Simulation summary

At the transition-state theory on ωB97M(2)//PBE0-D3(BJ) level, the gas-phase reaction SbEt3 + H2O → SbEt2(OH) + C2H6 (remark: not checked against measurements; the barrier from the reactants' complex may be much higher) shows a log10 of the rate per molecule in s⁻¹ under 100 Pa of the co-reactant (200 °C) of -18.5, a log10 of the rate per molecule in s⁻¹ under 100 Pa of the co-reactant (300 °C) of -14.8 and a log10 of the rate per molecule in s⁻¹ under 100 Pa of the co-reactant (400 °C) of -12.1.
According to transition-state theory on ωB97M(2)//PBE0-D3(BJ), the gas-phase reaction Ca(iPr-amd)2 + H2O → Ca(OH)(iPr-amd) + HiPr-amd (iPr-amd: N,N'-diisopropylacetamidinato) (remark: not checked against measurements; the saddle lies below the separated products; the reactants first form a complex; the barrier from the reactants' complex may be much higher) has a log10 of the rate per molecule in s⁻¹ under 100 Pa of the co-reactant (200 °C) of 4.7, a log10 of the rate per molecule in s⁻¹ under 100 Pa of the co-reactant (300 °C) of 5.6 and a log10 of the rate per molecule in s⁻¹ under 100 Pa of the co-reactant (400 °C) of 6.2.
At the transition-state theory on ωB97M-V//PBE0-D3(BJ) level, the gas-phase reaction MnCp2 + NH3 → MnCp(NH2) + CpH (remark: not checked against measurements; the saddle lies below the separated products; a ground state's spin is unsure; the barrier from the reactants' complex may be much higher) shows a log10 of the rate per molecule in s⁻¹ under 100 Pa of the co-reactant (200 °C) of -6.6, a log10 of the rate per molecule in s⁻¹ under 100 Pa of the co-reactant (300 °C) of -5.1 and a log10 of the rate per molecule in s⁻¹ under 100 Pa of the co-reactant (400 °C) of -4.0.
According to transition-state theory on ωB97M(2)//PBE0-D3(BJ), the gas-phase reaction InBr3 + H2S → InBr2(SH) + HBr (remark: not checked against measurements; the saddle lies below the separated products; the barrier from the reactants' complex may be much higher) has a log10 of the rate per molecule in s⁻¹ under 100 Pa of the co-reactant (200 °C) of 0.2, a log10 of the rate per molecule in s⁻¹ under 100 Pa of the co-reactant (300 °C) of 0.7 and a log10 of the rate per molecule in s⁻¹ under 100 Pa of the co-reactant (400 °C) of 1.0.
At the transition-state theory on ωB97M(2)//PBE0-D3(BJ) level, the gas-phase reaction CoCp(CO)2 + HF → CoF(CO)2 + CpH (remark: not checked against measurements; the saddle lies below the separated products; far from the other functionals; a ground state's spin is unsure; the products need a change of spin; the barrier from the reactants' complex may be much higher) shows a log10 of the rate per molecule in s⁻¹ under 100 Pa of the co-reactant (200 °C) of -23.6, a log10 of the rate per molecule in s⁻¹ under 100 Pa of the co-reactant (300 °C) of -17.8 and a log10 of the rate per molecule in s⁻¹ under 100 Pa of the co-reactant (400 °C) of -13.7.
At the transition-state theory on ωB97M(2)//PBE0-D3(BJ) level, the gas-phase reaction PH3 + HF → PH2F + H2 (remark: not checked against measurements; the barrier from the reactants' complex may be much higher) shows a log10 of the rate per molecule in s⁻¹ under 100 Pa of the co-reactant (200 °C) of -25.1, a log10 of the rate per molecule in s⁻¹ under 100 Pa of the co-reactant (300 °C) of -20.0 and a log10 of the rate per molecule in s⁻¹ under 100 Pa of the co-reactant (400 °C) of -16.4.
According to transition-state theory on CCSD(T)//PBE0-D3(BJ), the gas-phase reaction MoO2F2 + H2 → MoO2HF + HF (remark: not checked against measurements) has a log10 of the rate per molecule in s⁻¹ under 100 Pa of the co-reactant (200 °C) of -13.5, a log10 of the rate per molecule in s⁻¹ under 100 Pa of the co-reactant (300 °C) of -10.4 and a log10 of the rate per molecule in s⁻¹ under 100 Pa of the co-reactant (400 °C) of -8.3.
At the transition-state theory on ωB97M(2)//PBE0-D3(BJ) level, the gas-phase reaction B(NEt2)3 + H2O → B(NEt2)2(OH) + HNEt2 (remark: not checked against measurements; the barrier from the reactants' complex may be much higher) shows a log10 of the rate per molecule in s⁻¹ under 100 Pa of the co-reactant (200 °C) of -9.3, a log10 of the rate per molecule in s⁻¹ under 100 Pa of the co-reactant (300 °C) of -7.2 and a log10 of the rate per molecule in s⁻¹ under 100 Pa of the co-reactant (400 °C) of -5.6.
According to transition-state theory on r²SCAN-D4//PBE0-D3(BJ), the gas-phase reaction Rh(EtCp)(C2H4)2 + H2 → RhH(C2H4)2 + EtCpH (remark: not checked against measurements; the saddle lies below the separated products; oxidative addition wasn't searched) has a log10 of the rate per molecule in s⁻¹ under 100 Pa of the co-reactant (200 °C) of -12.3, a log10 of the rate per molecule in s⁻¹ under 100 Pa of the co-reactant (300 °C) of -9.5 and a log10 of the rate per molecule in s⁻¹ under 100 Pa of the co-reactant (400 °C) of -7.5.
At the transition-state theory on ωB97M-V//PBE0-D3(BJ) level, the gas-phase reaction TiI4 + NH3 → TiI3(NH2) + HI (remark: not checked against measurements; the barrier from the reactants' complex may be much higher) shows a log10 of the rate per molecule in s⁻¹ under 100 Pa of the co-reactant (200 °C) of -3.8, a log10 of the rate per molecule in s⁻¹ under 100 Pa of the co-reactant (300 °C) of -2.4 and a log10 of the rate per molecule in s⁻¹ under 100 Pa of the co-reactant (400 °C) of -1.5.
At the transition-state theory on r²SCAN-D4//PBE0-D3(BJ) level, the gas-phase reaction HfI4 + NH3 → HfI3(NH2) + HI (remark: not checked against measurements; the saddle lies below the separated products; the barrier from the reactants' complex may be much higher) shows a log10 of the rate per molecule in s⁻¹ under 100 Pa of the co-reactant (200 °C) of -2.7, a log10 of the rate per molecule in s⁻¹ under 100 Pa of the co-reactant (300 °C) of -1.6 and a log10 of the rate per molecule in s⁻¹ under 100 Pa of the co-reactant (400 °C) of -0.8.
According to transition-state theory on CCSD(T)//PBE0-D3(BJ), the gas-phase reaction SiMe(OMe)3 + H2O → SiMe(OH)(OMe)2 + MeOH (remark: not checked against measurements; the barrier from the reactants' complex may be much higher) has a log10 of the rate per molecule in s⁻¹ under 100 Pa of the co-reactant (200 °C) of -10.1, a log10 of the rate per molecule in s⁻¹ under 100 Pa of the co-reactant (300 °C) of -8.0 and a log10 of the rate per molecule in s⁻¹ under 100 Pa of the co-reactant (400 °C) of -6.6.
At the transition-state theory on ωB97M(2)//PBE0-D3(BJ) level, the gas-phase reaction MoOCl3 + H2 → Mo(O)HCl2 + HCl (remark: not checked against measurements) shows a log10 of the rate per molecule in s⁻¹ under 100 Pa of the co-reactant (200 °C) of -7.2, a log10 of the rate per molecule in s⁻¹ under 100 Pa of the co-reactant (300 °C) of -5.2 and a log10 of the rate per molecule in s⁻¹ under 100 Pa of the co-reactant (400 °C) of -3.8.
At the transition-state theory on PBE0-D3(BJ) level, the gas-phase reaction Ir(thd)(CO)2 + H2 → IrH(CO)2 + Hthd (thd: 2,2,6,6-tetramethyl-3,5-heptanedionato) (remark: not checked against measurements; the saddle lies below the separated products; oxidative addition wasn't searched) shows a log10 of the rate per molecule in s⁻¹ under 100 Pa of the co-reactant (200 °C) of -9.1, a log10 of the rate per molecule in s⁻¹ under 100 Pa of the co-reactant (300 °C) of -6.7 and a log10 of the rate per molecule in s⁻¹ under 100 Pa of the co-reactant (400 °C) of -5.0.
At the transition-state theory on PBE0-D3(BJ) level, the gas-phase reaction Cu(dmap)2 + H2 → CuH(dmap) + Hdmap (dmap: 1-dimethylamino-2-propoxo) (remark: not checked against measurements; the saddle lies below the separated products; oxidative addition wasn't searched) shows a log10 of the rate per molecule in s⁻¹ under 100 Pa of the co-reactant (200 °C) of -6.8, a log10 of the rate per molecule in s⁻¹ under 100 Pa of the co-reactant (300 °C) of -5.0 and a log10 of the rate per molecule in s⁻¹ under 100 Pa of the co-reactant (400 °C) of -3.7.
According to transition-state theory on ωB97M(2)//PBE0-D3(BJ), the gas-phase reaction SiH2(NHtBu)2 + NH3 → SiH(NH2)(NHtBu)2 + H2 (remark: not checked against measurements; the barrier from the reactants' complex may be much higher) has a log10 of the rate per molecule in s⁻¹ under 100 Pa of the co-reactant (200 °C) of -14.1, a log10 of the rate per molecule in s⁻¹ under 100 Pa of the co-reactant (300 °C) of -11.3 and a log10 of the rate per molecule in s⁻¹ under 100 Pa of the co-reactant (400 °C) of -9.4.
According to transition-state theory on r²SCAN-D4//PBE0-D3(BJ), the gas-phase reaction Si2Cl6 + NH3 → SiCl3(NH2) + SiHCl3 (remark: not checked against measurements; the barrier from the reactants' complex may be much higher) has a log10 of the rate per molecule in s⁻¹ under 100 Pa of the co-reactant (200 °C) of -10.8, a log10 of the rate per molecule in s⁻¹ under 100 Pa of the co-reactant (300 °C) of -8.4 and a log10 of the rate per molecule in s⁻¹ under 100 Pa of the co-reactant (400 °C) of -6.6.
According to transition-state theory on ωB97M(2)//PBE0-D3(BJ), the gas-phase reaction GeH4 + H2O → GeH3(OH) + H2 (remark: not checked against measurements; the barrier from the reactants' complex may be much higher) has a log10 of the rate per molecule in s⁻¹ under 100 Pa of the co-reactant (200 °C) of -18.4, a log10 of the rate per molecule in s⁻¹ under 100 Pa of the co-reactant (300 °C) of -14.5 and a log10 of the rate per molecule in s⁻¹ under 100 Pa of the co-reactant (400 °C) of -11.7.
At the transition-state theory on ωB97M(2)//PBE0-D3(BJ) level, the gas-phase reaction MgCp2 + HF → MgCpF + CpH (remark: not checked against measurements; the reactants first form a complex; the barrier from the reactants' complex may be much higher) shows a log10 of the rate per molecule in s⁻¹ under 100 Pa of the co-reactant (200 °C) of 5.3, a log10 of the rate per molecule in s⁻¹ under 100 Pa of the co-reactant (300 °C) of 5.0 and a log10 of the rate per molecule in s⁻¹ under 100 Pa of the co-reactant (400 °C) of 4.8.
According to transition-state theory on CCSD(T)//PBE0-D3(BJ), the gas-phase reaction ZnCp2 + H2O → ZnCp(OH) + CpH (remark: not checked against measurements; the barrier from the reactants' complex may be much higher) has a log10 of the rate per molecule in s⁻¹ under 100 Pa of the co-reactant (200 °C) of -2.6, a log10 of the rate per molecule in s⁻¹ under 100 Pa of the co-reactant (300 °C) of -1.8 and a log10 of the rate per molecule in s⁻¹ under 100 Pa of the co-reactant (400 °C) of -1.2.
According to transition-state theory on ωB97M(2)//ωB97M-V, the gas-phase reaction GaBr3 + H2O → GaBr2(OH) + HBr (remark: not checked against measurements; the saddle lies below the separated products; the barrier from the reactants' complex may be much higher) has a log10 of the rate per molecule in s⁻¹ under 100 Pa of the co-reactant (200 °C) of -1.6, a log10 of the rate per molecule in s⁻¹ under 100 Pa of the co-reactant (300 °C) of -0.8 and a log10 of the rate per molecule in s⁻¹ under 100 Pa of the co-reactant (400 °C) of -0.2.
According to transition-state theory on ωB97M(2)//PBE0-D3(BJ), the gas-phase reaction Cu(hfac)2 + H2 → CuH(hfac) + Hhfac (hfac: hexafluoroacetylacetonato) (remark: not checked against measurements; the saddle lies below the separated products; oxidative addition wasn't searched) has a log10 of the rate per molecule in s⁻¹ under 100 Pa of the co-reactant (200 °C) of -9.6, a log10 of the rate per molecule in s⁻¹ under 100 Pa of the co-reactant (300 °C) of -7.1 and a log10 of the rate per molecule in s⁻¹ under 100 Pa of the co-reactant (400 °C) of -5.3.
At the transition-state theory on r²SCAN-D4//ωB97M-V level, the gas-phase reaction As(OEt)3 + H2O → As(OH)(OEt)2 + EtOH (remark: not checked against measurements; the barrier from the reactants' complex may be much higher) shows a log10 of the rate per molecule in s⁻¹ under 100 Pa of the co-reactant (200 °C) of -8.1, a log10 of the rate per molecule in s⁻¹ under 100 Pa of the co-reactant (300 °C) of -6.4 and a log10 of the rate per molecule in s⁻¹ under 100 Pa of the co-reactant (400 °C) of -5.2.
At the transition-state theory on ωB97M-V//PBE0-D3(BJ) level, the gas-phase reaction BiCl3 + HF → BiFCl2 + HCl (remark: not checked against measurements; the barrier from the reactants' complex may be much higher) shows a log10 of the rate per molecule in s⁻¹ under 100 Pa of the co-reactant (200 °C) of -1.1, a log10 of the rate per molecule in s⁻¹ under 100 Pa of the co-reactant (300 °C) of -0.3 and a log10 of the rate per molecule in s⁻¹ under 100 Pa of the co-reactant (400 °C) of 0.2.